The 96 O atoms in amorphous InGaZnO4 with a low mass density of 5.24 g cm⁻³ (defect-free, quenched sample 1) was studied in LAK on r2SCAN geometries (remark: such values missed their lab check; a learned potential made the glass), where its mean absolute ¹⁷O quadrupolar coupling constant C_Q over all sites equals 3.83 MHz, its mean absolute ¹⁷O C_Q of the 67 OM3 sites (M = metal) equals 4.40 MHz and its mean absolute ¹⁷O C_Q of the 29 OM4 sites (M = metal) equals 2.51 MHz.